ScRuIn$_2$ [Cmcm]
functional: r2SCAN
⟨q$_{Bader}$⟩(Sc): 1.50 e
⟨q$_{Bader}$⟩(Ru): -1.24 e
⟨q$_{Bader}$⟩(In): -0.13 e

MgCu$_2$In$_2$ [Pmmn]
functional: r2SCAN
⟨q$_{Bader}$⟩(Mg): 1.57 e
⟨q$_{Bader}$⟩(Cu): -0.76 e
⟨q$_{Bader}$⟩(In): -0.02 e

C$_{19}$H$_{11}$Br$_2$NO [P-1]
functional: r2SCAN+rVV10
⟨q$_{Bader}$⟩(C): 0.10 e
⟨q$_{Bader}$⟩(H): 0.07 e
⟨q$_{Bader}$⟩(O): -1.19 e
⟨q$_{Bader}$⟩(N): -1.31 e
⟨q$_{Bader}$⟩(Br): -0.10 e

V$_3$FeRu$_4$ [R-3m]
functional: r2SCAN
⟨q$_{Bader}$⟩(V): 1.15 e
⟨q$_{Bader}$⟩(Fe): 0.44 e
⟨q$_{Bader}$⟩(Ru): -0.97 e

KHg$_2$InSe$_4$ [I222]
functional: r2SCAN+rVV10
⟨q$_{Bader}$⟩(K): 0.84 e
⟨q$_{Bader}$⟩(Hg): 0.37 e
⟨q$_{Bader}$⟩(In): 1.13 e
⟨q$_{Bader}$⟩(Se): -0.68 e

Ca$_3$NiAg [P2$_1$/m]
functional: r2SCAN
⟨q$_{Bader}$⟩(Ca): 1.24 e
⟨q$_{Bader}$⟩(Ni): -1.48 e
⟨q$_{Bader}$⟩(Ag): -2.23 e

MgCoSi [P4/nmm]
functional: r2SCAN
⟨q$_{Bader}$⟩(Mg): 1.59 e
⟨q$_{Bader}$⟩(Co): -0.76 e
⟨q$_{Bader}$⟩(Si): -0.84 e

K2Bi(CO3)(PO4) [P21/m]
functional: r2SCAN
⟨q$_{Bader}$⟩(K): 0.89 e
⟨q$_{Bader}$⟩(Bi): 2.03 e
⟨q$_{Bader}$⟩(C): 2.35 e
⟨q$_{Bader}$⟩(P): 3.85 e
⟨q$_{Bader}$⟩(O): -1.43 e